DFT results

PBE+D4 predicts that the (010) face of Mg<sub>2</sub>ZnO<sub>3</sub> in No. 71 (slab thickness = 8.6 Å) (remark: doubtful: it includes the strain energy of another functional's geometry) has a surface energy per unit area of 1.08 J/m².

LDA gives the (110) surface of PbSnTe2 in P4/mmm (6.4 Å film) an electron affinity χ of 3.71 eV.